Ga3V3N8 in P-6, -1.5% uniaxial strain along [0001] by GGA-PBEsol (remark: doubtful) → density of states within about 0.4 eV of the Fermi level 0.146 states/eV per atom
Cd5SSe4 in I-4m2 by WC → hole mass (harmonic mean over directions) 0.173 m_e